When triclinic C3H12NNaO8P2 [P-1] is calculated with r²SCAN+rVV10 shifted to the HSE06 gap, the direct absorption edge (α = 1 μm⁻¹) is 6.84 eV, the computed absorption threshold measured from the band-gap energy is 0.16 eV, the direct absorption edge (α = 10 μm⁻¹) is 8.36 eV, the optical absorption coefficient for vertical transitions at a wavelength of 589 nm is 0.00 per μm and the η_max of an ideal 0.5 μm thick solar cell (direct transitions only) is 0.0 %.
When MoO2(NO3)2 [P21/c] is calculated with r²SCAN+rVV10 shifted to the HSE06 gap, the direct absorption edge (α = 1 μm⁻¹) is 4.51 eV, the computed absorption threshold measured from the band-gap energy is 0.19 eV, the direct absorption edge (α = 10 μm⁻¹) is 4.58 eV, the optical absorption coefficient for vertical transitions at a wavelength of 589 nm is 0.00 per μm and the η_max of an ideal 0.5 μm thick solar cell (direct transitions only) is 0.0 %.
We ran r²SCAN shifted to the HSE06 gap on monoclinic Li6NICl2 [C2/m] and found that its direct absorption edge (α = 1 μm⁻¹) is 3.83 eV, its computed absorption threshold measured from the band-gap energy is 0.18 eV, its direct absorption edge (α = 10 μm⁻¹) is 4.34 eV, its optical absorption coefficient for vertical transitions at a wavelength of 589 nm is 0.00 per μm and its η_max of an ideal 0.5 μm thick solar cell (direct transitions only) is 0.2 %.
We ran r²SCAN shifted to the HSE06 gap on La3Ga5SnO14 [P321] and found that its direct absorption edge (α = 1 μm⁻¹) is 5.28 eV, its computed absorption threshold measured from the band-gap energy is 0.10 eV, its direct absorption edge (α = 10 μm⁻¹) is 5.93 eV, its optical absorption coefficient for vertical transitions at a wavelength of 589 nm is 0.00 per μm and its η_max of an ideal 0.5 μm thick solar cell (direct transitions only) is 0.0 %.
When monoclinic MgMnO2 [P21/m] is calculated with r²SCAN+U shifted to the HSE06 gap, the direct absorption edge (α = 1 μm⁻¹) is 4.46 eV, the computed absorption threshold measured from the band-gap energy is 0.78 eV, the direct absorption edge (α = 10 μm⁻¹) is 5.15 eV, the optical absorption coefficient for vertical transitions at a wavelength of 589 nm is 0.00 per μm and the η_max of an ideal 0.5 μm thick solar cell (direct transitions only) is 0.0 %.
We ran r²SCAN shifted to the HSE06 gap on orthorhombic Mg3CrN4 [Pmn21] and found that its direct absorption edge (α = 1 μm⁻¹) is 3.06 eV, its computed absorption threshold measured from the band-gap energy is 0.15 eV, its direct absorption edge (α = 10 μm⁻¹) is 3.13 eV, its optical absorption coefficient for vertical transitions at a wavelength of 589 nm is 0.00 per μm and its η_max of an ideal 0.5 μm thick solar cell (direct transitions only) is 3.6 %.
When tetragonal Rb2NaPuOF5 [I4mm] is calculated with r²SCAN shifted to the HSE06 gap, the direct absorption edge (α = 1 μm⁻¹) is 4.05 eV, the computed absorption threshold measured from the band-gap energy is 0.38 eV, the direct absorption edge (α = 10 μm⁻¹) is 6.02 eV, the optical absorption coefficient for vertical transitions at a wavelength of 589 nm is 0.00 per μm and the η_max of an ideal 0.5 μm thick solar cell (direct transitions only) is 0.2 %.
We ran r²SCAN shifted to the HSE06 gap on monoclinic CsNaCeO3 [P21/m] and found that its direct absorption edge (α = 1 μm⁻¹) is 4.38 eV, its computed absorption threshold measured from the band-gap energy is 0.20 eV, its direct absorption edge (α = 10 μm⁻¹) is 4.62 eV, its optical absorption coefficient for vertical transitions at a wavelength of 589 nm is 0.00 per μm and its η_max of an ideal 0.5 μm thick solar cell (direct transitions only) is 0.0 %.